Computed values

1. TiCoNiCu, (110) film, about 8 Å thick: r2SCAN net magnetic moment μ 0.17 μB/atom
2. CrPd2Au6 [C2/m], (001) surface, 6.1 Å film: PBEsol (remark: not the ground state) net magnetic moment μ 0.42 μB/atom
3. (110) FePd₃Cu surface [Cmcm, orthorhombic], 7.6 Å thick film: MS-B86bl net magnetic moment μ 0.87 μB/atom
4. TiVO4 [Imm2], (010) surface, 5.6 Å film: PBEsol+SOC net magnetic moment μ 0.14 μB/atom
5. VMoSn₃Te₁₀ [Cm, monoclinic]: PBEsol net magnetic moment μ 0.06 μB/atom
6. (110) TiFe₂Rh surface [F4̄3m, cubic], 8.3 Å thick film: SCAN+rVV10 (remark: doubtful) net magnetic moment μ 1.21 μB/atom
7. Co4Pt4Ni [I4/mmm], (110) surface, 11.2 Å film: GAM net magnetic moment μ 1.16 μB/atom
8. Mn₂Ni₃Cu [P4/mmm, tetragonal]: PBEsol net magnetic moment μ 1.45 μB/atom
9. Fe2Pd2Ni5 [C2/m]: HSE06 net magnetic moment μ 1.30 μB/atom
10. (100) MnNi₂Cu surface [I4/mmm, tetragonal], 3.6 Å thick film: HSE06 net magnetic moment μ 1.51 μB/atom
11. V₁₂Ga₂NiPd [Fm3̄, cubic]: PBEsol net magnetic moment μ 0.11 μB/atom
12. (100) Rh₄Ni₅ surface [I4/mmm, tetragonal], 15.5 Å thick film: PBEsol net magnetic moment μ 0.56 μB/atom